α-cristobalite SiO2(101) with 4.9 single silanols per nm², band of the bend of OH bonded to Hf and Si (mixed with the Si-O stretch of OH bonded to Si; one mode per cell) at the reacting site before the step O-Hf(OMe)3* → O-HfH(OMe)2* + H2C=O (earlier: Hf(OMe)4 monomer binds at O-H and loses OMe as MeOH), 1.6 nm² cell
functional: r2SCAN+rVV10
remark: not checked against measurements
IR band intensity per simulation cell (electric field along the surface normal): 86 km/mol

hydroxylated α-Al2O3(0001), with 15.3 bridging OH per nm², band of the Mo-F stretch of F bonded to Mo (the higher in wavenumber of 2 such; one mode per cell) at the reacting site after the step O-H* + MoF6 → O-MoF5* + HF, 1.4 nm² cell
functional: rev-vdW-DF2
remark: not checked against measurements; the product may have lower forms
IR band intensity per simulation cell (electric field along the surface normal): 82 km/mol

OH-terminated amorphous InGaZnO₄ (6.9 OH nm⁻²), band of the O-H stretch of OH bonded to two Zn (one mode per cell) at the reacting site after the step O-H* + O-SiH2(NHtBu)* → (O)2SiH2* + tBuNH2 (earlier: SiH2(NHtBu)2 binds at O-H and loses NHtBu as tBuNH2), 1.2 nm² cell
functional: PBEsol
remark: not checked against measurements; one small patch, and a learned potential made the glass; the product may have lower forms
IR band intensity per simulation cell (electric field along the surface normal): 20 km/mol

β-Si₃N₄(0001) surface terminated with 6.0 NH₂ and 6.0 NH per nm², band of the bend of NH bonded to Mo and Si (mixed with the Mo-N stretch of N bonded to C and Mo; one mode per cell) at the reacting site after the step N-H* + Mo(NtBu)2(NMe2)2 → N-Mo(NtBu)2(NMe2)* + HNMe2, 1.5 nm² cell
functional: rev-vdW-DF2
remark: not checked against measurements; the product may have lower forms
IR band intensity per simulation cell (electric field along the surface normal): 50 km/mol

H₂S-covered zinc-blende ZnS(110) (one molecule per topmost Zn, degree of dissociation into SH and H equal to 1/3), band of the rock of CH3 bonded to Si (mixed with the antisymmetric Si-C stretch of CH3 bonded to Si; the 3rd highest in wavenumber of 3 such; 2 modes per cell) at the reacting site after the step S-H* + SiMe3(NMe2) → S-SiMe3* + HNMe2, 1.2 nm² cell
functional: r2SCAN+rVV10
remark: not checked against measurements; the product may have lower forms
IR band intensity per simulation cell (electric field along the surface normal): 0.1 km/mol

AlN(101̄0) fully covered with Al–NH₂ and N–H groups (one adsorbate per top-layer Al or N), band of the bend of NH bonded to Al and Hf (mixed with the bend of NH bonded to three Al; the higher in wavenumber of 2 such; one mode per cell) at the reacting site before the step N-H* + N-Hf(NH2)3* → (N)2Hf(NH2)2* + NH3 (earlier: HfCl4 binds at N-H and loses Cl as HCl, then NH3 replaces the grafted group's Cl with NH2, releasing HCl (three times)), 0.9 nm² cell
functional: PBEsol
remark: not checked against measurements; another conformer than in r2SCAN+rVV10
IR band intensity per simulation cell (electric field along the surface normal): 41 km/mol

bare Ru(0001), band of the bend of CH bonded to two C, Pt and Ru (mixed with the C-C stretch of CH bonded to two C, Pt and Ru; the 5th highest in wavenumber of 8 such; 2 modes per cell) at the reacting site after the step Pt(MeCp)Me3 → C9H15Pt* + H* (Pt(MeCp)Me3 dissociates at a C-H bond of the ring's methyl), 1.0 nm² cell
functional: PBEsol
remark: not checked against measurements; the product may have lower forms
IR band intensity per simulation cell (electric field along the surface normal): 2.5 km/mol

Ge(100)-(2×1), with one SH and one H on each dimer, and every SH on the same side of the row, band of the symmetric N-C stretch of CH3 bonded to N (3 modes per cell) at the reacting site after the step S-H* + Hf(NMe2)4 → S-Hf(NMe2)3* + HNMe2, 1.3 nm² cell
functional: r2SCAN+rVV10
remark: not checked against measurements; the product may have lower forms
IR band intensity per simulation cell (electric field along the surface normal): 30 km/mol

OH-terminated amorphous HfO₂ (6.7 OH nm⁻²), band of the bend of OH bonded to two Hf (mixed with the antisymmetric Hf-O stretch of OH bonded to two Hf; the 5th highest in wavenumber of 5 such; one mode per cell) at the reacting site before the step O-HfCl3* + H2O → O-HfCl2(OH)* + HCl (earlier: HfCl4 binds at O-H and loses Cl as HCl), 1.2 nm² cell
functional: PBEsol
remark: not checked against measurements; one small patch, and a learned potential made the glass; rough, from few k-points
absolute IR intensity A per cell (E ∥ surface, both directions summed): 230 km/mol

bare InAs(110), band of the symmetric C-H stretch of CH3 bonded to N (one mode per cell) at the reacting site after the step SiMe3(NMe2) → SiMe3* + NMe2*, 1.6 nm² cell
functional: PBEsol
remark: not checked against measurements; the product may have lower forms
IR band intensity per simulation cell (electric field along the surface normal): 0.1 km/mol

Ir(111) (clean), band of the rock of CH3 bonded to C (mixed with the twist of CH2 bonded to C and Ir; the higher in wavenumber of 2 such; one mode per cell) at the reacting site before the step Et* + H* → C2H6 (earlier: C2H6 dissociates at a bond to H), 1.0 nm² cell
functional: rev-vdW-DF2
remark: not checked against measurements
IR band intensity per simulation cell (electric field along the surface normal): 0.0 km/mol

bare Rh(111), band of the antisymmetric N-C stretch of CH3 bonded to N (mixed with the rock of CH3 bonded to N; the lower in wavenumber of 2 such; one mode per cell) at the reacting site before the step NMe2* + H* → HNMe2 (earlier: HNMe2 dissociates at a bond to H), 1.0 nm² cell
functional: rev-vdW-DF2
remark: not checked against measurements
IR band intensity per simulation cell (electric field along the surface normal): 0.0 km/mol

bare Si(001) slab with the (2×1) reconstruction, band of the As-H stretch of AsH2 bonded to Ge (the lower in wavenumber of 2 such; one mode per cell) at the reacting site after the step AsH3(g) → AsH2* + H* (at neighbouring atoms of two dimers in one row (bare Ge and bare Ge)), 2.4 nm² cell
functional: r2SCAN+rVV10
remark: not checked against measurements; the product may have lower forms
IR band intensity per simulation cell (electric field along the surface normal): 1.1 km/mol

Mo(110) (clean), band of the C-O stretch of CO bonded to W (2 modes per cell) at the reacting site after the step W(CO)6 → W(CO)5* + CO*, 1.1 nm² cell
functional: PBEsol
remark: not checked against measurements; the product may have lower forms
IR band intensity per simulation cell (electric field along the surface normal): 650 km/mol